DFT results

1. N on O's site in amorphous InGaZnO4, at an O site originally bonded to Ga at 1.92 Å, Zn at 1.94 Å, Zn at 1.99 Å, Zn at 2.06 Å: HSE06 (relaxed in HSE06) (remark: a learned potential made the glass; not checked against measurements, and a related check on crystals missed; the RPA puts such levels lower in energy; one site in one model) transition level below conduction band (+1/-1) 1.22 eV
2. oxygen interstitial (O_i) in a-In-Ga-Zn-O with In:Ga:Zn = 5:1:6, at a site where it rests at charge 0 as a peroxide ion, with O bonded to Zn at 1.97 Å, Zn at 1.99 Å, and O bonded to In at 2.15 Å, In at 2.24 Å: HSE06 (relaxed in HSE06) (remark: a learned potential made the glass; not checked against measurements, and a related check on crystals missed; one site in one model) transition level below conduction band (0/-1) 0.00 eV, transition level below conduction band (-1/-2) 0.91 eV, transition level above valence band (0/-2) 1.83 eV, transition level above valence band (0/-1) 2.29 eV, transition level above valence band (-1/-2) 1.37 eV